aqueous [Y(H2PO4)2(H2O)6]⁺ ion, square antiprismatic, singlet, ligand bound by 2 phosphoryl O, protonated at phosphoryl O ×4; ligand, in any protonation state: phosphate; ωB97M-V/SMD//B3LYP-D4 with 12 explicit outer waters; total intrinsic atomic orbital (IAO) charge on the outer waters: 0.49 e
[Ru(C6H5N3)2(H2O)4]³⁺ in aqueous solution, octahedral, doublet, ligand bound by 2 ring N, protonated at ring N ×2; ligand, in any protonation state: benzotriazole; ωB97M-V/SMD//B3LYP-D4 with 12 explicit outer waters; total intrinsic atomic orbital (IAO) charge on the outer waters: 0.81 e
aqueous [Cr(C2H4NO2)2(H2O)2]⁺ ion, octahedral, quartet, ligand bound by 2 amine N and 2 carboxyl O; ligand, in any protonation state: glycinate; ωB97M-V/SMD//B3LYP-D4 with 12 explicit outer waters; total intrinsic atomic orbital (IAO) charge on the outer waters: 0.27 e
aqueous [Ge(C2H4NO2)2(OH)4]²⁻, octahedral, singlet, ligand bound by 2 amine N; ligand, in any protonation state: glycinate; ωB97M-V/SMD//B3LYP-D4 with 12 explicit outer waters; total intrinsic atomic orbital (IAO) charge on the outer waters: -0.71 e
[FeCl3(OH)(H2O)]− in water, trigonal bipyramidal, sextet; ωB97M-V/SMD//B3LYP-D4 with 12 explicit outer waters; total intrinsic atomic orbital (IAO) charge on the outer waters: -0.10 e
aqueous [TeF5(OH)]²⁻ ion, octahedral, singlet; ωB97M-V/SMD//B3LYP-D4 with 12 explicit outer waters; total intrinsic atomic orbital (IAO) charge on the outer waters: -0.44 e
[MoO(C4H4O6)(OH)(H2O)2] species in an aqueous medium, octahedral, doublet, ligand bound by 1 alcohol O and 1 carboxyl O, protonated at alcohol O and carboxyl O; ligand, in any protonation state: L-tartrate; ωB97M-V/SMD//B3LYP-D4 with 12 explicit outer waters; total intrinsic atomic orbital (IAO) charge on the outer waters: 0.21 e
[Co(C3H4N2)2(H2O)4]³⁺ in aqueous solution, octahedral, singlet, ligand bound by 2 ring N, protonated at ring N ×2; ligand, in any protonation state: pyrazole; ωB97M-V/SMD//B3LYP-D4 with 12 explicit outer waters; total intrinsic atomic orbital (IAO) charge on the outer waters: 0.78 e
[Sn(C2O4)(OH)(H2O)]− in water, seesaw, singlet, ligand bound by 2 carboxyl O; ligand, in any protonation state: oxalate; ωB97M-V/SMD//B3LYP-D4 with 12 explicit outer waters; total intrinsic atomic orbital (IAO) charge on the outer waters: -0.35 e
aqueous [Ca(HSO4)(H2O)7]⁺, square antiprismatic, singlet, ligand bound by 1 sulfuryl O, protonated at sulfuryl O; ligand, in any protonation state: sulfate; ωB97M-V/SMD//B3LYP-D4 with 12 explicit outer waters; total intrinsic atomic orbital (IAO) charge on the outer waters: 0.40 e
[Ba(HPO4)(H2O)7] species in an aqueous medium, dodecahedral, singlet, ligand bound by 1 phosphoryl O, protonated at phosphoryl O; ligand, in any protonation state: phosphate; ωB97M-V/SMD//B3LYP-D4 with 12 explicit outer waters; total intrinsic atomic orbital (IAO) charge on the outer waters: -0.05 e
[WCl(OH)3(H2O)2] species in an aqueous medium, octahedral, triplet; ωB97M-V/SMD//B3LYP-D4 with 12 explicit outer waters; total intrinsic atomic orbital (IAO) charge on the outer waters: 0.13 e